[MN15-L] CoPd (R-3m), at 9 gigapascals: D(E) averaged from about 0.2 eV below to about 0.2 eV above EF = 0.855 states/eV per atom, average vF = 4.272 10⁵ m/s, spin polarisation in the vicinity of the Fermi level = -74.98 %, maximum site-projected spin moment = 2.174 μB; vs measured: CoPd (phase not stated) at ambient pressure: ordered moment = 2 μB (for Co, neutron diffraction)
[optPBE-vdW] HfZr2S5Te (P1), (001)-plane biaxial strain: +2% (remark: doubtful): CBM effective mass = 0.74 mₑ
[HSE06] Ge2N2O (Cmc21), +1.5% uniaxial strain along [100]: computed lowest direct bandgap = 4.467 eV, energy relative to the unstrained structure = 1.632 meV per atom, axial stress under uniaxial loading (tensile positive) = 2.686 GPa
[MACE-MPA-0 (machine-learned potential)] Cu2Se3 (Immm): lowest optical phonon frequency at Γ (imaginary shown as negative) = 32.12 cm^-1
[HSE06+D3(BJ)] HfZrPtS6 (P3m1): computed lowest direct bandgap = 2.049 eV
[HISS] PuAl3 (Pm-3m) (remark: not the ground state): volume = 19.1 Å3/atom
[r2SCAN+D3(BJ)] TaS2 (R-3m), +2.4% uniaxial strain along [11-20]: D(E) averaged from about 0.2 eV below to about 0.2 eV above EF = 0.527 states/eV per atom, energy relative to the unstrained structure = 5.129 meV per atom, axial stress under uniaxial loading (tensile positive) = 3.525 GPa
[PBEsol+D3(BJ)] NaAlSiS4 (I-4), lattice parameters set to AgAlSiS4 values (remark: doubtful): direction-averaged hole mass mh (harmonic mean) = 1.801 mₑ
[PBEsol] Cs2RbMnO4 (Imm2), all spins aligned parallel: magnetic moment per atom = 0.25 μB per atom
[HSE06] V5Pb (Cmmm): computed E_gap = 0.00 eV
[AM05] In2AsPS6 (Pmmm) (remark: doubtful): CBM effective mass = 0.84 mₑ
[r2SCAN] MgCdSc3Ag (I4/mmm), (110)-plane biaxial strain: +2%: D(E) averaged from about 0.4 eV below to about 0.4 eV above EF = 0.886 states/eV per atom, energy relative to the unstrained structure = 5.509 meV per atom, mean biaxial stress (tension positive) = 1.937 GPa